With r2SCAN meta-GGA, we obtain for an Al substitutional on Co in monoclinic Nb2CoSi2 (space group C2/m, No. 12) (1 out of 6) a near-Fermi-level density of states (DOS, window half-width ≈ 0.4 eV) of 0.476 states/eV per atom.
With r2SCAN meta-GGA, we obtain for CaNiGa6 (space group P4/mmm) (remark: doubtful: the average over energy may be far from the value at the Fermi level itself, and can even change the other way) a near-Fermi-level density of states (DOS, window half-width ≈ 0.4 eV) of 0.259 states/eV per atom.
With r2SCAN meta-GGA, we obtain for a neutral Si-on-Ge antisite (site 4 of 4) in SnSiGe2 (space group P3m1) (32-atom cell) a near-Fermi-level density of states (DOS, window half-width ≈ 0.4 eV) of 0.158 states/eV per atom.
With HSE06 hybrid DFT, we obtain for a Hg substitutional on Ga (5-fold site) in orthorhombic Sr2AgZn4Ga3 (space group C222, No. 21) (1 out of 9) a near-Fermi-level density of states (DOS, window half-width ≈ 0.4 eV) of 0.349 states/eV per atom.
With DFT-LDA, we obtain for a Ta substitutional on Ti (3-fold site) in rhombohedral Ti8SiC3 (space group R-3m, No. 166) (1 out of 16) a near-Fermi-level density of states (DOS, window half-width ≈ 0.4 eV) of 0.746 states/eV per atom.
With HSE06 hybrid DFT, we obtain for neutral antisite La on the Pd sublattice in monoclinic La2Pd6BSn (space group C2/m, No. 12) (simulation box of 30 atoms) a near-Fermi-level density of states (DOS, window half-width ≈ 0.4 eV) of 0.336 states/eV per atom.
Calculations on orthorhombic ZrCoSi (space group Cmcm, No. 63) with r2SCAN meta-GGA yield a near-Fermi-level density of states (DOS, window half-width ≈ 0.4 eV) of 0.531 states/eV per atom.
With MS-PBEl, we obtain for Hf substituting for Zr (14-fold site) in Zr6FeSb2 (space group P31m) (1 in 18) a near-Fermi-level density of states (DOS, window half-width ≈ 0.4 eV) of 0.951 states/eV per atom.
With HSE06 hybrid DFT, we obtain for a Mg substitutional on Ta in L12 TaRh3 (1 out of 8) a near-Fermi-level density of states (DOS, window half-width ≈ 0.4 eV) of 0.394 states/eV per atom.
Calculations on a neutral Ir-on-Ta antisite in Ta2IrAl3 (space group P63/mmc) (36-atom cell) with r²SCAN+SOC yield a near-Fermi-level density of states (DOS, window half-width ≈ 0.4 eV) of 0.460 states/eV per atom.
With DFT (PBEsol), we obtain for Ag substituting for Cd in Yb2CdS4 (space group I41/amd) (1 in 4) a near-Fermi-level density of states (DOS, window half-width ≈ 0.4 eV) of 3.244 states/eV per atom.
Calculations on orthorhombic HfZrTi6Ge4 (space group Amm2, No. 38) with BLYP yield a near-Fermi-level density of states (DOS, window half-width ≈ 0.4 eV) of 1.067 states/eV per atom.
With BEEF-vdW, we obtain for Ga substituting for Al (11-fold site) in MgPtAl5 (space group P4/mmm) (1 in 20) a near-Fermi-level density of states (DOS, window half-width ≈ 0.4 eV) of 0.334 states/eV per atom.
Calculations on P substituting for O (site 2 of 2) in 6H-BaRuO3 (space group P63/mmc) (1 in 18) with DFT (PBEsol) yield a near-Fermi-level density of states (DOS, window half-width ≈ 0.4 eV) of 0.621 states/eV per atom.
With DFT (PBEsol), we obtain for La3InC (space group Pm-3m) a near-Fermi-level density of states (DOS, window half-width ≈ 0.4 eV) of 0.781 states/eV per atom.
Calculations on orthorhombic Fe3B (space group Pnma, No. 62) with HSE06 hybrid DFT yield a near-Fermi-level density of states (DOS, window half-width ≈ 0.4 eV) of 0.248 states/eV per atom, an electron spin polarization in an energy window around E_F of -23.90 % and a highest spin moment of any atom of 2.923 μB.
Calculations on As substituting for Ge in GaGe2Bi (space group I-42d) (1 in 16) with r2SCAN meta-GGA yield a near-Fermi-level density of states (DOS, window half-width ≈ 0.4 eV) of 0.177 states/eV per atom.
With HISS, we obtain for a Ga substitutional on Si in tetragonal LaAg2Si2 (space group I4/mmm, No. 139) (1 out of 10) a near-Fermi-level density of states (DOS, window half-width ≈ 0.4 eV) of 0.226 states/eV per atom.
Calculations on neutral H in an interstitial position in orthorhombic Ge3C2 (space group Imm2, No. 44) (simulation box of 30 atoms) with MS1 yield a near-Fermi-level density of states (DOS, window half-width ≈ 0.4 eV) of 0.077 states/eV per atom.
With r2SCAN meta-GGA, we obtain for a vanadium substitutional on Zr in L12 ZrAl3 (1 out of 8) a near-Fermi-level density of states (DOS, window half-width ≈ 0.4 eV) of 0.452 states/eV per atom.
With HSE06+D3(BJ), we obtain for a Hf substitutional on Ta in 2H-TaS2 (1 out of 8) (remark: doubtful: the cells may differ in a second way, such as a distortion that only some of them made, so their differences needn't come from the stated change) a near-Fermi-level density of states (DOS, window half-width ≈ 0.4 eV) of 0.367 states/eV per atom.
Calculations on a Ga substitutional on Al (site 1 of 2) in tetragonal Ni4ZnAl3 (space group P4/mmm, No. 123) (1 out of 12) with HSE06 hybrid DFT yield a near-Fermi-level density of states (DOS, window half-width ≈ 0.4 eV) of 0.318 states/eV per atom.
With rMS-RPBEl, we obtain for an In substitutional on Si in CsCl-type CoSi (1 out of 16) a near-Fermi-level density of states (DOS, window half-width ≈ 0.4 eV) of 0.497 states/eV per atom, an electron spin polarization in an energy window around E_F of -6.16 %, a total magnetization of the cell of 3.865 μB and a highest spin moment of any atom of 0.643 μB.
Calculations on a Hf substitutional on Zr (3-fold site) in hexagonal Zr3GeN2 (space group P63/mmc, No. 194) (1 out of 18) with r2SCAN meta-GGA yield a near-Fermi-level density of states (DOS, window half-width ≈ 0.4 eV) of 0.331 states/eV per atom.